Calculated properties

Formula, Space group, Case, Functional, Result
Cu2SiS3, "Cmc2_1, #36", -, r2SCAN, static dielectric constant 10
Na2GeTeO6, "R-3, #148", -, MACE-MPA-0 (machine-learned potential), formation energy -1.6 eV/atom
hexagonal La2O3, P-3m1, +3.6% shear strain between [0001] and [11-20], PBEsol+D3, energy relative to the unstrained cell 4.799 meV/atom; shear stress 2.725 GPa
Te2As2S, "R-3m, #166", -, PET-MAD-S 1.6+D3(BJ) (machine-learned potential), lowest optical phonon at the zone centre (negative if imaginary) -29.14 cm⁻¹